Simulation summary

Formula	Space group	Theory	Result
triclinic C<sub>12</sub>H<sub>15</sub>F<sub>3</sub>N<sub>4</sub>O<sub>2</sub>Sn	P-1	r2SCAN+rVV10	mean Bader charge (Sn) 2.69 e; mean Bader charge (C) 0.36 e; mean Bader charge (O) -1.24 e; mean Bader charge (N) -0.88 e; mean Bader charge (H) 0.09 e; mean Bader charge (F) -0.76 e
orthorhombic Ba<sub>7</sub>Se<sub>5</sub>S	Cmcm	r2SCAN+rVV10	mean Bader charge (Ba) 1.30 e; mean Bader charge (Se) -1.48 e; mean Bader charge (S) -1.54 e
tetragonal K<sub>8</sub>CaSe<sub>6</sub>	I-42m	r2SCAN+rVV10	mean Bader charge (K) 0.77 e; mean Bader charge (Ca) 1.48 e; mean Bader charge (Se) -1.28 e
tetragonal Co<sub>3</sub>Pd	I4/mmm	r2SCAN	mean Bader charge (Co) 0.20 e; mean Bader charge (Pd) -0.61 e
rhombohedral Mn<sub>2</sub>FeTi<sub>3</sub>(PO<sub>4</sub>)<sub>6</sub>	R3	r2SCAN+U	mean Bader charge (Mn) 1.63 e; mean Bader charge (Fe) 1.61 e; mean Bader charge (Ti) 2.48 e; mean Bader charge (P) 3.90 e; mean Bader charge (O) -1.49 e
NdCuSe2	P21/c	r2SCAN	mean Bader charge (Nd) 1.86 e; mean Bader charge (Cu) 0.34 e; mean Bader charge (Se) -1.10 e
cubic Ba<sub>4</sub>MnSb<sub>3</sub>O<sub>12</sub>	Im-3m	r2SCAN+U	mean Bader charge (Ba) 1.60 e; mean Bader charge (Mn) 1.59 e; mean Bader charge (Sb) 2.79 e; mean Bader charge (O) -1.36 e
Y3MnAlS7	P63, #173	r2SCAN	mean Bader charge (Y) 2.06 e; mean Bader charge (Mn) 1.20 e; mean Bader charge (Al) 2.36 e; mean Bader charge (S) -1.39 e